Calculations on As_Ga near the pseudomorphic In0.5Ga0.5As/InP(001) heterointerface (2.3 Å into the In0.5Ga0.5As from interface 1, site bonded to 4 As) with TASK (remark: one site in one model; the same calculation in HSE06 missed its lab check) yield a thermodynamic charge transition level ε(+2/+1) referenced to the In0.5Ga0.5As valence band maximum of 0.10 eV and a thermodynamic charge transition level ε(+1/0) referenced to the In0.5Ga0.5As valence band maximum of 0.43 eV. Calculations on a Ga vacancy near the Al2O3/As-terminated In0.5Ga0.5As(001) interface (2.4 Å into the In0.5Ga0.5As from interface 1, the upper As-terminated (001) face of In0.5Ga0.5As against Al2O3, site bonded to 4 As) with DFT-HSE06 (remark: one site in one model; one charge is only metastable; includes a wider rearrangement of the stack; not converged with the cell's size; this method missed its lab check) yield a thermodynamic charge transition level ε(-1/-3) referenced to the In0.5Ga0.5As valence band maximum of 0.77 eV, an E_C − E_t (-1/-3, In0.5Ga0.5As) of -0.25 eV, a trap energy E_T − E_V for the -1/-3 transition, with respect to the a-Al2O3 valence band of 4.84 eV and a trap level (-1/-3) below E_C of a-Al2O3 of 0.60 eV.